DFT results

formula  space group  system  functional  remark  ²⁹Si isotropic hyperfine coupling constant [MHz]  anisotropic HF interaction constant b for ²⁹Si (defined by A∥ = a + 2b) [MHz]
diamond cubic Si  Fd-3m, no. 227  Ni on a lattice site, charge +1, spin 1/2, about C3v symmetry, nucleus: Si with 4 Si at 2.35 to 2.37 Å, 5.99 Å from the atom with the most spin, mean of 3 alike  PBEsol on HSE06 geometries  sensitive to the k-mesh; the isotropic part lacks core polarization  -5.93  -1.62